We ran harmonic transition-state theory on rev-vdW-DF2 on the reaction Rh(C2H4)2(Cp)* → Rh(cyclo[CCHCHCHCH])(C2H4)2* + H* on Rh(111) precovered with 7.6 CO per nm² (slab cell with a surface area of 1.57 nm²) (remark: this method missed its lab check on clean surfaces' barriers; may be too fast, as any rise to the separated fragments isn't counted) and found that its log10 k_f(200 °C) in s⁻¹ is 4.6, its log10 k_f(300 °C) in s⁻¹ is 6.2 and its log10 k_f(400 °C) in s⁻¹ is 7.2.